{"formula": "β-BaCu2S2", "xc": "GW (G₀W₀@r²SCAN)", "quasiparticle residue at the top of the valence band": 0.71, "QP renormalization factor Z_CBM": 0.79}
{"formula": "Cd4ZnO5", "sg": "R3m", "xc": "GW (G₀W₀@HSE06)", "quasiparticle residue at the top of the valence band": 0.74, "QP renormalization factor Z_CBM": 0.81}